DFT results

compound & space group & system & functional & remark & result & expt. \\
\hline
Ga-Zn-O in the amorphous phase (Ga:Zn at. ratio 1:1) & - & Ga atom (neighbours O at 1.84, 1.90 and 1.91 Å; nearest metal Zn at 2.74 Å; 1.82 Å from the defect) with the most spin in its sphere at an O vacancy (charge +1; the missing O was bonded to 2 Ga and 1 Zn; nearest metals Zn at 1.5 Å, Ga at 1.8 Å, Ga at 3.0 Å, Ga at 3.1 Å and Ga at 3.3 Å) & LAK on r²SCAN geometries & not checked against measurements; a learned potential made the glass; the isotropic part lacks core polarization; this form is never the stable one in HSE06 & isotropic ⁶⁹Ga hyperfine coupling 2291 MHz; principal ⁶⁹Ga hyperfine value (smallest in size) 2223 MHz; principal ⁶⁹Ga hyperfine value (middle in size) 2225 MHz; principal ⁶⁹Ga hyperfine value (largest in size) 2426 MHz & - \\
the gas-phase ligand exchange MoO2I2 + BH3 → MoH(O)2I + BH2I & - & - & ωB97X-D3(BJ) & - & reaction entropy at 298 K and 1 bar 26.0 J/(mol K); zero-point contribution to the reaction enthalpy 0.5 kJ/mol & - \\
amorphous InGa3Zn2O8 capped with amorphous Al2O3 & - & O atom (bonded to 1 H at 0.99 Å, 1 Ga at 1.96 Å, 1 Zn at 2.24 Å and 1 In at 2.47 Å; bonded to the added H; 4.0 Å into the amorphous InGa3Zn2O8 from the interface) at W on Ga's site with added H (charge +4; 2.8 Å into the amorphous InGa3Zn2O8 from the interface) in a stack & PBEsol ΔSCF on HSE06 geometries & atoms' shifts narrowly missed their lab check; one small model of the interface; includes a wider rearrangement of the stack; a lower structure may be missing & core-level O 1s binding-energy shift (relative to the same atom without the defect) 2.00 eV; initial-state part of the O 1s shift (relative to the same atom without the defect) 1.47 eV; final-state (screening) part of the O 1s shift (relative to the same atom without the defect) 0.53 eV & - \\
Si28B6P4O75 model of BPSG with three B and two P for every 14 Si & - & reaction B-O + H2 → B-H + H-O of one molecule with one B-O bond, local environment of one typical 1.35 Å bond: 3 O around the attacked B, 1 B and 1 Si around the departing O, with a 149° bond angle at the latter & r²SCAN+rVV10 & the glass is a bond-switching model; the attacked bond doesn't fully break & calculated gap of the cell at Γ (at the transition state) 5.73 eV; calculated gap of the cell at Γ (in the product) 5.65 eV & - \\
interstitial O2 molecule in a-GaZnO with Ga:Zn = 2:1 & - & at a site beside a void where it rests at charge 0 as a triplet O2 molecule, with O bonded to Zn at 2.34 Å, Zn at 2.48 Å, and O bonded to Zn at 2.37 Å, Fermi level at the conduction band minimum, against O2 gas & HISS & a learned potential made the glass; not checked against measurements, and a related check on crystals missed; without dispersion; one site in one model; includes a lasting rearrangement of the glass & formation energy (charge 0) 1.25 eV; formation energy (charge -1) -0.87 eV; formation energy (charge -2) -2.03 eV & - \\
4H-silicon carbide & - & boron–oxygen complex (B_Si–O_i), energetically preferred configuration in each charge state & DD-r²SCAN & not checked against measurements & lowest principal value of the elastic dipole (positive if it expands the crystal) (charge -1, Fermi level at the valence band top) -4.1 eV; middle principal value of the elastic dipole (positive if it expands the crystal) (charge -1, Fermi level at the valence band top) -3.6 eV; highest principal value of the elastic dipole (positive if it expands the crystal) (charge -1, Fermi level at the valence band top) 22.1 eV & - \\
SiHF2* on Si-terminated NbSi2(10-12) & - & - & rev-vdW-DF2 & - & shortest bond from adsorbate Si to surface Nb 2.62 Å; shortest bond from adsorbate Si to surface Si 2.83 Å; shortest bond from adsorbate H to surface Nb 1.94 Å; longest F-Si bond length within the adsorbate 1.63 Å; Si-H bond length within the adsorbate 1.64 Å & - \\
bare GaAs(110) & - & surface As atom (bonded to H and 3 Ga; 0.4 Å below the adsorbate-free surface's top heavy atom) beside reacted HCl (split into Cl (on Ga) and H (on As)), coverage 0.74 per nm² & HSE06 ΔSCF on r²SCAN+rVV10 geometries & its lab check passed, but had no case like this; its calibration, in a metal, may not carry over; other products may be lower & core-level As 3d5/2 binding energy (from the vacuum level of the adsorbate-free surface, calibrated to one measured line) 46.57 eV & - \\
bixbyite indium oxide & - & carbon–vacancy complex (C_O–V_O), at the global minimum of its migration energy profile & PBEsol & depends on the cell's size; a rival form or path lies close; not checked against measurements & lowest principal value of the elastic dipole (positive if it expands the crystal) (charge 0) 5.5 eV; middle principal value of the elastic dipole (positive if it expands the crystal) (charge 0) 8.8 eV; highest principal value of the elastic dipole (positive if it expands the crystal) (charge 0) 10.4 eV & - \\
non-crystalline In–Ga–Zn oxide with [In]:[Ga]:[Zn] = 1:4:1 & - & Ga atom (neighbours O at 1.83, 1.83, 1.85 and 1.91 Å; nearest metal In at 3.00 Å; 2.47 Å from the defect) at interstitial H (charge +1; as a hydroxyl; nearest metals Ga at 2.3 Å, Zn at 2.5 Å, Ga at 2.5 Å, Ga at 2.5 Å and Zn at 2.8 Å) & LAK on r²SCAN geometries & such values missed their lab check; a learned potential made the glass & quadrupole coupling C_Q of ⁷¹Ga 26.6 MHz; field-gradient asymmetry η 0.59 & - \\
scandium trialuminide & Pm-3m, No. 221 & substitutional Si on the Al sublattice at an anti-phase boundary on (111), displacement vector 1/2[1-10], relative to its bulk site & PBEsol on rescaled r²SCAN geometries (VASP) & not checked against measurements & site energy (1.1 Å from the fault's middle, beside 8 Al and 4 Sc) -0.131 eV; site energy (1.1 Å from the fault's middle, beside 9 Al and 3 Sc) -0.034 eV & - \\
gas-phase reaction SiCl3(NiPr2) → SiCl3(NHiPr) + propene & - & - & transition-state theory on ωB97M(2)//PBE0-D3(BJ) & not checked against measurements & log10 of the high-pressure rate constant in s⁻¹ (200 °C) -18.0; log10 of the high-pressure rate constant in s⁻¹ (300 °C) -12.4; log10 of the high-pressure rate constant in s⁻¹ (400 °C) -8.5 & - \\
Hf_Ni in δ-Ni2Si(100) (Ni-terminated, 4.4 Å below the surface) & - & axes chosen so that b < a < c & rev-vdW-DF2 & - & height of Hf above the clean surface's top atoms -4.14 Å; displacement of Hf from the lattice site 0.26 Å; distance from Hf to the nearest Ni 2.58 Å; distance from Hf to the nearest Si 2.63 Å; Bader charge of Hf 1.41 e; largest displacement of a host atom 0.51 Å & - \\
electron-attachment-induced OH loss from gas-phase ScI2(OH) giving ScI2⁻ & - & - & r²SCAN-D4//ωB97X-D3(BJ) & not checked against measurements & thermochemical threshold energy at 0 K 3.80 eV & - \\
low-density non-crystalline InGaZnO4 (mass density 5.24 g/cm³) & - & O vacancy (charge +1; the missing O was bonded to 1 In, 2 Ga and 1 Zn; nearest metals Ga at 1.8 Å, Ga at 1.9 Å, In at 2.7 Å, Zn at 2.9 Å and Zn at 3.7 Å) & r2SCAN & not checked against measurements; a learned potential made the glass; this form is never the stable one in HSE06 & standard deviation of the whole ESR pattern from In, Ga and H hyperfine splittings 73.1 mT; standard deviation of the whole ESR pattern from In, Ga and H hyperfine splittings (without the nucleus that adds most) 11.7 mT; participation ratio of the spin (as a share of a cell of about 170 atoms) 0.041 & - \\
gas-phase insertion reaction of SiCl2 with HfI4 giving Hf(SiCl2I)I3 & - & - & PBE0-D3(BJ)//ωB97X-D3(BJ) & the same calculation in ωB97M-V missed its lab check on transition metals' reaction enthalpies; the bond is only partly broken in the product & reaction enthalpy at 298 K -76.4 kJ/mol & - \\
H/Ge(100)-(2×1) at 1 ML coverage (one H on each dimerized Ge) & - & band of the antisymmetric Hf-N stretch of N bonded to two C and Hf (mixed with the rock of CH3 bonded to N; one mode per cell) at the reacting site after the step Ge-H* + Hf(NEtMe)4 → Ge-Hf(NEtMe)3* + HNEtMe, simulation cell of 1.3 nm² & r²SCAN+rVV10 & the product may have lower forms & harmonic wavenumber 517 cm-1; harmonic wavenumber with D in place of H 465 cm-1 & - \\
gaseous GaHFCl & - & name: chlorofluorohydridogallium & ωB97M-V without VV10//ωB97X-D3(BJ) & not checked against measurements & mean static electronic polarizability 6.12 Å³ & - \\
wurtzite AlN alloyed with Lu at 16.7% of the cation sites & - & (0001) film, -1% epitaxial strain, one Al40Lu8N48 SQS supercell, single-domain state & r2SCAN & the same calculation in r2SCAN+rVV10 missed its lab check & piezoelectric constant d33,f of a clamped film (along its normal) 4.95 pm/V & - \\
Sn on In's site near the interface of amorphous HfO2 on amorphous In3GaZn2O8 & - & 1.5 Å into the amorphous In3GaZn2O8 from interface 1 & HSE06 & one site in one model; shallow levels aren't counted & stable charge across the gap of amorphous In3GaZn2O8 1 e & - \\
boron nitride & F-43m, No. 216 & yttrium-for-boron substitution (Y_B), chemical potentials referenced to the elemental phases & r²SCAN with HSE06 band edges & not converged with the cell's size; not checked against measurements & formation energy with Fermi level in mid gap 9.84 eV; most stable charge with Fermi level in mid gap 0.00 e & - \\
second transition state in the aqueous cleavage of the Si-O bond of Si(OH)3-OAs(OH)2 (a cluster model of arsenic-doped oxide) by acid hydrolysis with H3O⁺ & - & 3 further explicit waters, etchant at 1 mol/L, associative path; at this point: Si-O breaks and H transfer & ωB97M-V/SMD//B3LYP-D4 & - & Si-O Wiberg bond order (bond to the leaving group) 0.36; intrinsic atomic orbital charge on the central Si 1.88 e; intrinsic atomic orbital charge on the leaving O -0.77 e & - \\
rhodium silicide & Pnma, No. 62 & anti-site disordering, LRO parameter 0.90, ordered = 1, random = 0, no phonons, orientation-averaged & PBEsol + Kubo-Greenwood & not checked against measurements; the host has few or slow carriers, so it may be off severalfold; a cell changed shape, which a film might not allow & residual resistivity 240 μΩ cm & - \\
OH-terminated amorphous SiO2 (4.1 OH nm⁻²) & - & reaction O-H* + Hf(MeCp)2Me(OMe) → O-Hf(MeCp)2(OMe)* + CH4 (Hf(MeCp)2Me(OMe) = methoxo(methyl)bis(methylcyclopentadienyl)hafnium) at a full inhibitor layer of butylphosphonic acid (bound by BuPO3H2 + OH* → PC4H10O3* + H2O; 3.4 per nm²), cell footprint 1.45 nm², gas pressure set to 10 Pa & transition-state theory on r²SCAN+rVV10 & not checked against measurements; from a constrained structure, not a true saddle; one patch of a glass that a learned potential made; the slab has a lower form; with estimated vibrations & log10 of the prefactor of the reaction from the adsorbed state in s⁻¹ (250 °C) 11.2; log10 of the rate constant of the reaction from the adsorbed state in s⁻¹ (250 °C) -32.4 & - \\
formation of the F⁺ fragment ion from gaseous C2F3Cl⁺ by neutral loss of CFClCF & - & parent molecule: chlorotrifluoroethylene & ωB97M-V//ωB97X-D3(BJ) & not checked against measurements & dissociation energy at 0 K 13.42 eV & - \\
B3-type Al0.67Sc0.33N with cation-site occupancies of 2.08% Mg and 2.08% Hf & - & σ = 0, single SQS configuration, Al30Sc16HfMgN48 & r2SCAN & not checked against measurements & lattice constant a 4.556 Å & - \\
CsCl-type LuCd & - & - & r2SCAN & - & lattice constant a 3.643 Å & a = 3.64 Å (CsCl type, 298 K) \\
the reaction Ir(Cp)* → Ir(cyclo[CCHCHCHCH])* + H* on Ir(111) & - & - & rev-vdW-DF2 & - & C-H distance in the transition state (breaking bond) 1.38 Å; magnitude of the transition state's imaginary frequency (rigid slab) 535 cm-1; net Bader charge on the adsorbate in the transition state 0.19 e; zero-point correction to the forward barrier -0.16 eV & - \\
gas-phase dissociation HMe-amd → CH3NCCH3 + NHMe & - & parent molecule: N,N'-dimethylacetamidine & ωB97M-V//ωB97X-D3(BJ) & not checked against measurements & bond dissociation energy at 0 K 3.90 eV & - \\
Y-doped t-Hf0.5Zr0.5O2 (P42/nmc) with 6.25% cation substitution, 1.56% charge-compensating and 1.56% uncompensated O vacancies per O site & - & σ = 0, single SQS configuration, Hf15Zr15Y2O62 & r²SCAN+rVV10 & - & density 8.121 g/cm³; effective polar phonon frequency 201 cm-1 & - \\
α-alumina & R-3c, No. 167 & carbon-for-aluminum substitution (C_Al), q = +1, C relaxed off-site, no electron–phonon scattering, defect density 1e20 cm⁻³, isotropic average & PBEsol (partly with r²SCAN force constants) + T-matrix and Boltzmann transport & the same calculation in r2SCAN missed its lab check on dopants that give free carriers & lattice thermal conductivity at 300 K (with only the defect's mass change) 35.7 W/(m K) & - \\
layered hexagonal Al0.67Sc0.33N doped with 2.08 cat% La, held flat & - & σ = 0, single SQS configuration, Al31Sc16LaN48 & r²SCAN+rVV10 & not checked against measurements & lattice constant a 3.452 Å; lattice constant c 4.310 Å & - \\